First-principles data

Crystal; System; Method; Remark; Result
a-Ga-Zn-O (cation ratio Ga:Zn = 1:2); "O vacancy holding one H (charge 0; as H on metal; the missing O was bonded to 1 Ga and 3 Zn; nearest metals Ga at 1.7 Å, Zn at 2.0 Å, Zn at 2.8 Å, Zn at 3.1 Å and Ga at 3.5 Å)"; LAK on r²SCAN geometries; "not checked against measurements; a learned potential made the glass; the structure isn't a minimum in HSE06; it may ionize in a larger cell; this form is never the stable one in HSE06"; "root-mean-square width of the entire electron spin resonance spectrum arising from indium, gallium and hydrogen hyperfine interactions 3.7 mT; RMS field spread σ_B of the whole In, Ga and H EPR hyperfine pattern about its center of gravity (largest single-nucleus contribution excluded) 2.9 mT; spin delocalization (participation ratio, fraction of the ~160-atom cell) 0.039"
amorphous HfO2 with 6.7 OH per nm²; "surface O atom (bonded to 2 H and Hf; donating an H bond to O; 0.1 Å below the adsorbate-free surface's top heavy atom) beside reacted SiMeCl3 (split into CH3Cl2Si (on O) and Cl (on Hf)), coverage 0.84 per nm²"; r²SCAN on r²SCAN+rVV10 geometries; "one small patch, and a learned potential made the glass; other products may be lower"; "Bader effective charge of oxygen in the ground state -1.32 e; atoms-in-molecules (AIM) charge on O with the core vacancy present and its charge counted -0.84 e"
reaction TaCp2N* → TaCpN* + (Cp)* on N-terminated ε-TaN(10-11); -; rev-vdW-DF2; -; "Ta-C bond length in the transition state (breaking bond) 3.29 Å; magnitude of the TS imaginary frequency with the slab atoms held fixed 2 1/cm; total net Bader charge of the adsorbed species in the TS geometry -1.45 e; ZPE correction to the forward barrier -0.01 eV"
gaseous Mn(iPr-amd)2⁻; anion of: bis(N,N'-diisopropylacetamidinato)manganese; ωB97M-V//ωB97X-D3(BJ); the ion is at best metastable; ground-state spin multiplicity (2S + 1) 7